| compound | case | method | remark | mean bond length of K [Å] | shortest bond of K [Å] | effective coordination number of K | largest displacement of K from its ideal site [Å] | mean bond length of Nb [Å] | shortest bond of Nb [Å] |
|---|---|---|---|---|---|---|---|---|---|
| perovskite-phase KNbO3 | (111) film at +2% biaxial strain, space group Cm | r²SCAN+rVV10 | not checked against measurements | 2.852 | 2.735 | 11.7 | 0.13 | 1.963 | 1.888 |